Computed values

CdFeO2 (R-3m, rhombohedral), neutral Cd-site vacancy, 28-atom simulation cell, with respect to the elemental phases / DFT (PBE) / defect formation enthalpy ΔHf -1.17 eV
TiNbCN (P4/mmm), neutral Ti vacancy, 32-atom cell, from the pure elements / DFT (PBEsol) / defect formation enthalpy ΔHf 4.25 eV
PbS2 (I4/mcm), neutral Pb vacancy, 24-atom cell, S-rich / DFT-LDA (remark: doubtful: it includes the strain energy of another functional's geometry) / defect formation enthalpy ΔHf 0.55 eV
Si6Ge3CSn2 (P1, triclinic), neutral C antisite on the Si site (site 5 of 6), 36-atom simulation cell, with respect to the elemental phases / DFT (PBEsol) / defect formation enthalpy ΔHf 3.00 eV
Ca4In4SbAs3 (R3m), neutral Ca vacancy (site 2 of 2), 24-atom cell, from the pure elements / PET-OMat-S (machine-learned potential) / defect formation enthalpy ΔHf 2.62 eV
CdZn2O3 (P63mc, hexagonal), neutral Zn-site vacancy (site 1 of 2), 48-atom simulation cell, with respect to the elemental phases / DFT (PBEsol) / defect formation enthalpy ΔHf 5.38 eV
Li4Rh2ZnPb (R3m, rhombohedral), neutral Li-site vacancy (site 4 of 4), 32-atom simulation cell, with respect to the elemental phases / DFT-LDA (remark: doubtful: it includes the strain energy of another functional's geometry) / defect formation enthalpy ΔHf 1.43 eV
ThOS (P4/nmm, tetragonal), neutral O-site vacancy, 24-atom simulation cell, with respect to the elemental phases / SevenNet-0 (machine-learned potential) / defect formation enthalpy ΔHf 5.71 eV
GeC3 (P-4m2, tetragonal), neutral C-site vacancy (next to 2 C), 32-site supercell, μ_C at the C-rich limit / DFT (PBE) (remark: doubtful) / defect formation enthalpy ΔHf -0.71 eV
Sc5Ta5Ge6 (Pm, monoclinic), neutral Sc-site vacancy (site 4 of 4), 32-atom simulation cell, with respect to the elemental phases / PET-OMAD-S (machine-learned potential) / defect formation enthalpy ΔHf 2.81 eV
In2PSb (P3m1), neutral Sb vacancy (site 2 of 2), 32-atom cell, from the pure elements / PW91 (remark: doubtful: it includes the strain energy of another functional's geometry) / defect formation enthalpy ΔHf 1.26 eV
M'-type YTaO4, neutral Li at an interstitial site, 24-atom simulation cell, with respect to the elemental phases / DFT (PBEsol) (remark: doubtful: it includes the strain energy of another functional's geometry) / defect formation enthalpy ΔHf 0.73 eV